DFT results

PET-MAD-S 1.6+D3(BJ) (machine-learned potential) run on FrScSe2 [#166] finished: volume = 29.8 Å3/atom